{"compound": "amorphous InGaZnO₄ (a-InGaZnO₄)", "system": "Zn atom (bonded to 4 O; 2.96 Å from the defect) at an O vacancy holding one H (charge -1; as H on metal; the missing O was bonded to 1 Ga and 2 Zn; nearest metals Ga at 1.8 Å, Zn at 2.1 Å, In at 2.5 Å, Zn at 3.0 Å and Zn at 3.4 Å)", "method": "r²SCAN", "remark": "such values missed their lab check; a learned potential made the glass; metals trap two of the electrons, and in HSE06 such forms are almost never as stable as charge +1; includes a lasting rearrangement of the glass", "nuclear quadrupole coupling constant C_Q of ⁶⁷Zn [MHz]": 31.7, "electric field gradient asymmetry parameter": 0.76}